When the reaction CH2C* → CH2* + C* on Mo(321) is calculated with harmonic transition-state theory on RPBE//rev-vdW-DF2, the log10 of the forward rate constant in s⁻¹ (200 °C) is 3.2, the log10 of the forward rate constant in s⁻¹ (300 °C) is 5.0, the log10 of the forward rate constant in s⁻¹ (400 °C) is 6.3 and the log10 of the backward rate constant in s⁻¹ (300 °C, per site at unit coverages) is 5.1.
We ran harmonic transition-state theory on RPBE//rev-vdW-DF2 on the reaction Ru(chd)(CO)3* + O* → Ru(chd)(CO)2* + CO2* on Ru(0001) precovered with 5.0 O per nm² (1.59 nm² cell, chd: 1,3-cyclohexadiene) (remark: the barrier may be too low, as DFT didn't follow the whole path; DFT didn't follow the whole path; may be too fast, as any rise to the separated fragments isn't counted) and found that its log10 of the forward rate constant in s⁻¹ (200 °C, per site at unit coverages) is -3.7, its log10 of the forward rate constant in s⁻¹ (300 °C, per site at unit coverages) is -0.8 and its log10 of the forward rate constant in s⁻¹ (400 °C, per site at unit coverages) is 1.3.
When the dissociation step *CHCH2CCCH → *CH2CCCH + *CH on the (211) facet of Rh is calculated with harmonic transition-state theory on r2SCAN+rVV10//rev-vdW-DF2 (remark: the same calculation in rev-vdW-DF2 missed its lab check on barriers; the slab's lower magnetic state isn't used), the log10 of the forward rate constant in s⁻¹ (200 °C) is 6.4, the log10 of the forward rate constant in s⁻¹ (300 °C) is 7.6, the log10 of the forward rate constant in s⁻¹ (400 °C) is 8.5 and the log10 of the backward rate constant in s⁻¹ (300 °C, per site at unit coverages) is -0.1.